Computed values

RPBE predicts that diffusive transport of nitrogen along the Σ5[001](310) symmetric tilt GB in molybdenum (bcc) (remark: the same calculation in r2SCAN missed its lab check) has an energy of the substitutional N above the most stable state of N there of 1.85 eV and an energy of the interstitial N above the most stable state of N there of 0.00 eV.
RPBE predicts that N diffusion in Rh (bulk) (remark: the same calculation in r2SCAN missed its lab check) has an energy of the substitutional N above the most stable state of N there of 1.31 eV and an energy of the interstitial N above the most stable state of N there of 0.00 eV.
RPBE gives N diffusion in bulk hcp Ru (remark: the same calculation in r2SCAN missed its lab check) an energy of the substitutional N above the most stable state of N there of 1.47 eV and an energy of the interstitial N above the most stable state of N there of 0.00 eV.